DFT results

AlW3O8 in P-1, No. 2
functional: r2SCAN+U
elastic tensor component C44: 142 GPa
elastic tensor component C55: 139 GPa
elastic tensor component C66: 99.7 GPa
elastic tensor component C14: -15.1 GPa
elastic tensor component C15: 37.0 GPa
elastic tensor component C16: -20.2 GPa